Simulation summary

pristine molybdenum (110) substrate, surface Mo atom (bonded to H and 10 Mo, and to S of the adsorbate; 0.1 Å above the adsorbate-free surface's top heavy atom) beside the adsorbed product of the step EtSH → SEt* + H* (EtSH dissociates at a bond to H), adsorption density 0.89 nm⁻² by RPBE ΔSCF on r²SCAN+rVV10 geometries (remark: its lab check passed, but had no case like this; the product may have lower forms) => Fermi-referenced Mo 3d5/2 XPS binding energy calibrated to a single measured peak 227.81 eV, E$_B$(Mo 3d5/2) − E$_B$(substrate Mo 3d5/2) -0.09 eV